Calculated properties

An O atom (bonded to 2 In and 1 Ga at 1.85 to 2.15 Å) in a-InGaZnO$_4$ (low density, 4.75 g/cc) (undefected host, quenched structure no. 5) was studied in LAK on r2SCAN geometries (remark: such values missed their lab check; a learned potential made the glass), where its ¹⁷O NMR quadrupolar coupling parameter C_Q equals 4.44 MHz.